| formula | case | theory | remark | result |
|---|---|---|---|---|
| a free-standing (001) film of 6 cation layers cut from polar orthorhombic (Pca21) HfO2 | polar axis c, 1×2 cell, with 2 × (OH⁻ added on the positive face and H⁺ added on the negative face), doped with 1 Al for Hf and 1 interstitial H per 52 Å² cell, dopants in the outermost cation layer at the polarization's positive face | LDA on r2SCAN+rVV10 geometries | the same calculation in r2SCAN+rVV10 missed its lab check | Al segregation energy ΔE_seg (mid-film reference, negative when energetically preferred) -1.433 eV per Al |
| ferroelectric orthorhombic ZrO₂ | Pd substituting for Zr | r2SCAN with HSE06 band edges | a lower state may be missing; the carriers may be the host's own; a charge may not be stable | max. stable charge state q 2 e |